First-principles data

formula & space group & functional & result \\
\hline
BaAg6Sn6 & Immm & r2SCAN meta-GGA & mean Bader charge on barium atoms 1.18 e; mean Bader charge on silver atoms -0.20 e; mean Bader charge on tin atoms 0.00 e \\
Bi$_{2}$TiO$_{5}$ & C2/c, No. 15 & r2SCAN meta-GGA & ⟨V$_{Bader}$⟩(Bi) 19.1 Å³; ⟨V$_{Bader}$⟩(Ti) 8.5 Å³; ⟨V$_{Bader}$⟩(O) 16.6 Å³ \\
Ti5Co6Pd & Cmmm & r2SCAN meta-GGA & NN Ti–Co separation 2.50 Å; NN Co–Pd separation 2.64 Å \\
CaH₆Pt & R-3m, rhombohedral & r2SCAN meta-GGA & ⟨V$_{Bader}$⟩(Ca) 13.7 Å³; ⟨V$_{Bader}$⟩(Pt) 20.7 Å³; ⟨V$_{Bader}$⟩(H) 6.7 Å³ \\
Cs$_{2}$GaTiI$_{6}$ & Immm, No. 71 & HSE06 hybrid DFT & max abs(m) in Ti atomic spheres 0.94 μ_B \\
ScSbTe$_{3}$ & Pnma, No. 62 & r²SCAN+SOC & valence-band spin-splitting energy 0.00 meV; linear spin-splitting coefficient for holes 0.00 eV Å; spin-orbit-induced spin splitting in the conduction band 0.00 meV; conduction-band spin-splitting coefficient α 0.00 eV Å \\
CaMnTeO$_{6}$ & P$\bar{3}$1c, No. 163 & r²SCAN+U & magnetic moment per atom 0.0 μB/atom \\
AgScTe$_{2}$O$_{8}$ & Cmmm, No. 65 & r2SCAN meta-GGA & CIELAB lightness L* 45; colour parameter a* 4; CIELAB b* 1; metric chroma C*$_{ab}$ 4 \\
Sr$_{2}$CeThAs$_{4}$ & P2/m, No. 10 & r²SCAN+rVV10 & elastic stiffness constant C$_{46}$ 15.7 GPa \\
CrTa$_{3}$Se$_{8}$ & P$\bar{6}$m2, No. 187 & r²SCAN+rVV10 & logarithmic derivative of the magnetic moment with respect to volume 0.64; hydrostatic bulk modulus 34.5 GPa \\
CsFeSbCl$_{6}$ & C2, No. 5 & r²SCAN+U+rVV10 & magnetic polarization J 0.16 T \\
Sc$_{8}$AsP$_{3}$Te$_{4}$ & R$\bar{3}$m, No. 166 & r2SCAN meta-GGA & mean Bader charge on scandium atoms 1.63 e; mean Bader charge on arsenic atoms -1.85 e; mean Bader charge on phosphorus atoms -1.98 e; mean Bader charge on tellurium atoms -1.30 e \\
Cu$_{3}$Mg(OH)$_{6}$Cl$_{2}$ & P$\bar{3}$m1, No. 164 & r²SCAN+U+rVV10 & depth of the other spin channel's band edge below the valence band maximum 0.34 eV; fully spin-polarised energy range at the bottom of the conduction band 2.03 eV \\
Ba$_{2}$GeN & Pnma, No. 62 & r²SCAN+rVV10 & ρλ along the worst axis 34.1 ×10⁻¹⁶ Ω m²; current spin polarisation P -19 % \\
YAgSe$_{2}$ & P$\bar{3}$m1, No. 164 & HSE06 hybrid DFT & computed band gap 1.9 eV \\
Nb$_{4}$Cr$_{2}$Si$_{5}$ & Ibam, No. 72 & r2SCAN meta-GGA & logarithmic derivative of the magnetic moment with respect to volume 3.46; hydrostatic bulk modulus 172 GPa \\